Calculated properties

With RPBE, we obtain for an fcc Cu bicrystal with substitutional Ge at its Σ5 (310)[001] symmetric tilt boundary (uniaxial tensile strain along the GB normal at 0 K with fixed transverse dimensions, one germanium atom per 0.20 nm² of GB, bicrystal of 40 sites, 3.6 Å wide at its narrowest, 12 Å between GBs) (remark: not checked against measurements; usually a few % past an instability) a theoretical tensile strength from the maximum of the normal stress–strain curve of 10.3 GPa.